DFT results

According to r2SCAN, MnRh2Ir2Ga3 (space group F-43m) has a formation energy of -0.62 eV per atom. At the DD-RSH-CAM with spin-orbit coupling level, lithium gallium oxide (LiGaO<sub>2</sub>) (space group I4<sub>1</sub>/amd, No. 141) shows a calculated band gap of 6.80 eV. Measurements on LiGaO2 (orthorhombic, Pna21) find a band gap of 5.6 eV. At the r2SCAN+rVV10 level, SrCaBe<sub>3</sub>O<sub>5</sub> (space group P3, No. 143) shows a formation energy of -3.00 eV per atom. According to the study of adsorption in HSE06 (starting from r2SCAN's structures), PtIn (0001) (space group P6/mmm, No. 191) (slab: large) has an adsorption energy of H by HSE06 of -0.63 eV. According to r2SCAN, GdNi7O12 (space group Im-3) (remark: the magnetic order is undecided) has a largest atomic moment of 6.92 μB, a magnetisation of 0.00 T, a size of the spin polarisation at Fermi level of 91 % and a lead of parallel spins over the best other order of 0.0 meV per magnetic atom. According to r2SCAN, Ag<sub>2</sub>MgHfO<sub>4</sub> (space group C2/c, No. 15) has a formation energy of -2.23 eV per atom. At the r2SCAN level, the O<sub>i</sub> defect in Zr<sub>2</sub>Tl (space group P6<sub>3</sub>/mmc, No. 194) (remark: in a cell of 18 atoms) shows a binding energy of one added O atom of 4.39 eV and a volume that one added O atom takes up of 6.6 Å³. According to r2SCANh, Ca<sub>3</sub>Cu<sub>3</sub>BiP<sub>2</sub> (space group Cmcm, No. 63) (spin polarization neglected) has a volume of 20.6 Å³ per atom. According to HSE06, RbTlMgSnO<sub>4</sub> (space group I-4, No. 82) has a calculated least direct gap of 4.21 eV, a density of 5.66 g/cm³ and an energy above competing phases of 95 meV/atom. According to r2SCAN, K2Zn2HfSeS4 (space group C2/c) has a density of 4.06 g/cm³, an energy above competing phases of 34 meV/atom and a cohesive energy of 3.91 eV/atom. At the PBEsol level, BaSe3S4 (space group P3) shows a volume of 26.8 Å³ per atom. At the r2SCAN level, Co<sub>2</sub>HfGe (space group Fm-3m, No. 225) shows a largest atomic moment of 1.19 μB, a magnetisation of 0.43 T, a size of the spin polarisation at Fermi level of 100 % and a lead of parallel spins over the best other order of 145 meV per magnetic atom.